Computed values

HoPtSb (F-43m)
functional: r2SCAN
B0: 112 GPa

lithium barium cerium oxide Li2Ba2CeO5 (C2/m)
functional: r2SCAN
B0: 81 GPa

iron gallium nitride Fe7GaN2 (Fm-3m)
functional: r2SCAN
B0: 197 GPa

ordered Ge0.4375Si0.5625 (P1)
functional: r2SCAN
B0: 86 GPa